Simulation summary

Task: estimate the rev-vdW-DF2 result for an ordered monolayer of the amine C10H6F17N (R-NH2 → RNH2*, R = 1H,1H,2H,2H-perfluorodecyl) on clean MgO(100) (areal density 3.79 nm⁻², 2-molecule supercell) (remark: this kind of calculation missed its lab check; such tilts were far too large).
Answer: average tilt of the tails away from the perpendicular to the surface 24 °

Task: estimate the r2SCAN+rVV10 result for a tetragonal P4mm PbTiO$_{3}$(001) ferroelectric capacitor with Ir(001) electrodes under short-circuit boundary conditions (film of 16 cation layers, bottom termination TiO$_{2}$, top termination PbO, face-centred cubic Ir electrodes matched to the film lattice, ideal abrupt interfaces, single-domain) (remark: not checked against measurements).
Answer: net energy change on reversing the polarization from down to up -1.11 J m-2

Q: What does binary-encounter-Bethe (BEB) theory on G0W0 levels//ωB97X-D3(BJ) give for gaseous Nb(NH2)4 (name: tetraamidoniobium) (remark: not checked against measurements)?
A: The Maxwellian electron-impact ionization rate coefficient at T$_{e}$ = 2 eV is 1.3e-15 m³/s, the Maxwellian electron-impact ionization rate coefficient at T$_{e}$ = 3 eV is 7e-15 m³/s, the Maxwellian electron-impact ionization rate coefficient at T$_{e}$ = 5 eV is 3.4e-14 m³/s and the Maxwellian electron-impact ionization rate coefficient at T$_{e}$ = 10 eV is 1.5e-13 m³/s.

Q: What does HSE06 give for an O vacancy with added F near the interface of amorphous La2O3 on amorphous SiO2 (0.5 Å into the amorphous La2O3 from interface 1) (remark: one site in one model; a nearby site is lower; a lower state of another sort isn't counted; a lower structure may be missing; not checked against measurements)?
A: The energy to release F to an interstitial site 4.8 Å into amorphous SiO$_{2}$, Fermi level at the VBM of amorphous La$_{2}$O$_{3}$ is 4.72 eV.

Task: estimate the PBEsol result for diffusion of the interstitial F along the coincidence interface of tetragonal MoSi2(110) with Si-terminated 3C-SiC(111) (near-coincidence 4:9 cell, rotated through 0.1°, SiC layer under -2% and -2.3% in-plane strain) (remark: the same calculation in r2SCAN missed its lab check; an idealized interface).
Answer: migration energy along [$\bar{1}$11] 1.54 eV, in-plane hopping barrier perpendicular to [$\bar{1}$11] 1.68 eV, excess migration barrier over bulk for the easiest direction 1.30 eV and migration barrier in the easiest direction minus the bulk's, plus the segregation energy -3.16 eV

Task: estimate the HSE06 + one-dimensional multiphonon theory result for a vacancy–vacancy defect pair (Vac$_{\mathrm{O}}$–Vac$_{\mathrm{Zr}}$) in ordered Hf$_{0.5}$Zr$_{0.5}$O$_{2}$ [Pc] (at an O site coordinated by 2 Hf and 1 Zr (mean distance 2.11 Å), magnetic moment 1 μB in charge state +1 and 0 μB in charge state 0, metastable configuration in charge state 0) (remark: the host also self-traps holes; near or past the s-wave limit, so it only shows fast capture; such values missed their lab check badly, and real capture can be far faster).
Answer: σ$_{p}$ (direct multiphonon, 300 K, q = 0) 3.1e-14 cm², σ$_{p}$ (direct multiphonon, 150 K, q = 0) 4.9e-14 cm², σ$_{p}$ (direct multiphonon, 450 K, q = 0) 2.2e-14 cm², hole trapping coefficient at 300 K via direct multiphonon emission, trap charge state 0 prior to capture 2.3e-07 cm³/s and activation energy of the hole capture cross section near 300 K for charge state 0 -0.02 eV

Task: estimate the optB88-vdW//rev-vdW-DF2 result for HCOOH adsorbed on the Mo(321) surface precovered with 3.0 × 10^14 (CH$_{3}$)$_{3}$CN/cm² (1.67 nm² of surface per periodic cell) (remark: the same calculation in rev-vdW-DF2 missed its lab check on clean surfaces; the layer rearranges into a lower form than its reference; the search may have missed a lower arrangement of the layer).
Answer: energy of adsorption (negative = exothermic) -1.47 eV

Q: What does rev-vdW-DF2 give for Al(N(CH$_{3}$)$_{2}$)2Cl* → Al(N(CH$_{3}$)$_{2}$)2* + Cl* on the Al-terminated Ni$_{2}$Al$_{3}$(10$\bar{1}$1) surface?
A: The stretched Al-Cl bond length in the TS geometry (bond breaking) is 3.18 Å, the ν$_{imag}$ of the transition state (magnitude, slab frozen) is 62 1/cm, the q$_{ads}$(TS), net Bader charge is -1.43 e and the zero-point vibrational energy correction to the forward reaction barrier is -0.06 eV.

Q: What does optB88-vdW//rev-vdW-DF2 give for the reaction CH2OH* → HCHO* + H* on Si-terminated ZrSi2(021) (axes c < a < b) (remark: not checked against measurements)?
A: The reaction energy with each species adsorbed separately is -0.46 eV.

Q: What does PBEsol on HSE06 geometries give for a Cl–Ga defect pair (Cl$_{\mathrm{O}}$–Ga$_{\mathrm{Al}}$) in α-alumina (charge +2, spin 1/2, about C1 symmetry, nucleus: Al with 6 O at 1.81 to 2.02 Å, 1.86 Å from the atom with the most spin) (remark: the isotropic part lacks core polarization)?
A: The ²⁷Al isotropic hyperfine coupling constant is -17.8 MHz and the axial part b of the aluminum-27 hyperfine interaction (A∥ = A$_{iso}$ + 2b) is 0.44 MHz.

Q: What does HSE06 ΔSCF give for a C atom (bonded to 4 Si at 1.80 to 1.91 Å; 1.8 Å from the defect's centre; 0.3 Å into the 4H-SiC from the interface) at a Si dangling bond (backed by three C) (charge +1; 0.6 Å into the 4H-SiC from the interface) in a stack of SiO2 on 4H-SiC(1-100) (remark: atoms' shifts narrowly missed their lab check; one small model of the interface)?
A: The C 1s binding energy shift with respect to the average in the interior of defect-free 4H-SiC is 1.20 eV.

Q: What does HISS give for a N–vacancy defect pair (N$_{\mathrm{O}}$–Vac$_{\mathrm{Zn}}$) in monoclinic IGZO [P2/m] (cations ordered, before electron capture at the O site with 3 In + 1 Zn (2.12 Å mean bond length), after it at the O site with 2 Ga + 2 Zn (1.99 Å mean bond length), net moment 0 μB at charge +3 and 1 μB at charge +2) (remark: it has rearranged away from the named sites; the same atoms are lower as another defect; an unsure charge correction; such values missed their lab check)?
A: The relaxation energy in charge state +3, from the equilibrium geometry of charge state +2 is 1.61 eV, the Huang–Rhys S of the final charge state +3 after a vertical transition at the geometry of charge state +2 is 69, the effective phonon energy ħΩ in charge state +3, along the +3/+2 configuration coordinate is 21 meV, the relaxation energy in charge state +2, from the equilibrium geometry of charge state +3 is 1.82 eV, the Huang–Rhys S of the final charge state +2 after a vertical transition at the geometry of charge state +3 is 60 and the effective phonon energy ħΩ in charge state +2, along the +3/+2 configuration coordinate is 28 meV.